First-principles data

compound, symmetry, theory, remark, ΔEf [eV/atom]
Y2ScInN4, Pmmm, MACE-MPA-0+D3(BJ) (machine-learned potential), -, -1.38
Li2MgSnSe4, I-4, DFT (LDA), -, -0.93
Al₅Ru, #140, WC, doubtful: it includes the strain energy of another functional's geometry, -0.32
chalcopyrite Ga₀.₅Al₀.₅As, -, DFT-r2SCAN, -, -0.54
CuInSTe, I212121, DFT-PBEsol, -, -0.33
ZnNiGe, #47, DFT-PBEsol, -, -0.12
Si₂GeGa, #8, DFT-PBEsol, -, 0.19
ZnRhTi, #99, DFT-PBEsol, -, -0.53
Ag3Rh, P63/mmc, OFR2, doubtful: it includes the strain energy of another functional's geometry, 0.23
BiMgLi, #186, PET-OMAD-S+D3(BJ) (machine-learned potential), -, -0.39
Al4N2PAs, Cm, PET-OMat-S (machine-learned potential), -, -0.61
BiInCl₆, #149, vdW-DF, -, -1.40
WPt2Cu, P4/mmm, DFT-PBEsol, -, -0.28
Mg₅OSe₄, #119, DFT (LDA), -, -1.38
Zn₂CdMg₂O₅, #44, DFT-r2SCAN, -, -2.01
Y₂La₃Al, #123, DFT-PBEsol, -, -0.07